- Sc2GeTe (space group P-3m1): r2SCAN ΔH$_{f}$ -1.06 eV/atom
- Fe2Si8As3P5 (space group P1), P1 order with 42% unlike pairs: MS0 (remark: doubtful: it includes the strain energy of another functional's geometry) ΔH$_{f}$ -0.18 eV/atom